Computed values

When Cr3AlC2 (P63/mmc) is calculated with r2SCAN, the net moment is 0.4 μB/atom. When cryolite-type Na3TiF6 is calculated with r2SCAN+U (remark: the magnetic order is undecided), the net moment is 0.1 μB/atom. When Li2BiNi3O8 (P4332, no. 212) is calculated with r2SCAN+U, the net moment is 0.2 μB/atom. We ran r2SCAN on triiron aluminide (Fe3Al) (I4/mmm, no. 139) and found that its net moment is 1.8 μB/atom. Experiment gives Fe3Al (Fm-3m) a saturation moment per atom of 1.3 μB. We ran r2SCAN+rVV10 on Mg3Ga2S6 (R3, no. 146) and found that its net moment is 0.0 μB/atom. When BiScTe3 (R3m) is calculated with HSE06+D3, the net moment is 0.0 μB/atom. When SrN2 (I4/mmm) is calculated with r2SCAN, the net moment is 0.0 μB/atom. When TbNiGe (Pnma, no. 62) is calculated with r2SCAN (remark: 4f moments left out), the net moment is 0.0 μB/atom. When Ge3SiO8 (P3221, no. 154) is calculated with r2SCANh, the net moment is 0.0 μB/atom. When CaAl2Ge2 (P-3m1, no. 164) is calculated with PBEsol, the net moment is 0.0 μB/atom. We ran HSEsol on Tl2CdSnTe4 (I-42m) and found that its net moment is 0.0 μB/atom. We ran r2SCAN on Ca3YZn4 (P4/mmm, no. 123) and found that its net moment is 0.0 μB/atom. We ran r2SCAN on indium antimonate (InSbO4) (P2/c, no. 13) and found that its net moment is 0.0 μB/atom. We ran r2SCAN+rVV10 on Ca2CuZn2P3 (P63/mmc, no. 194) and found that its net moment is 0.0 μB/atom. We ran r2SCAN on BaSrZr2O6 (Cmmm, no. 65) and found that its net moment is 0.0 μB/atom. When Ca3Sn2O7 (Cmc21) is calculated with r2SCANh, the net moment is 0.0 μB/atom. When SrPb3 (Pm-3m, no. 221) is calculated with r2SCAN, the net moment is 0.0 μB/atom. We ran r2SCAN+U on Sr2FeAlO6 (Fm-3m, no. 225) and found that its net moment is 0.0 μB/atom. We ran r2SCAN on BaZnAsF (P4/nmm, no. 129) and found that its net moment is 0.0 μB/atom. When BaAu3Bi3 (P63/m, no. 176) is calculated with r2SCAN+rVV10, the net moment is 0.0 μB/atom. We ran r2SCANh on WAs14O24 (P1, no. 1) and found that its net moment is 0.0 μB/atom. When BaCd(CO3)2 (R-3) is calculated with r2SCANh, the net moment is 0.0 μB/atom. We ran r2SCAN on Cu3SnP7 (P21/m, no. 11) and found that its net moment is 0.0 μB/atom. When cesium manganese ferrocyanide (Cs2MnFe(CN)6) (Fm-3m, no. 225) is calculated with r2SCAN, the net moment is 0.3 μB/atom.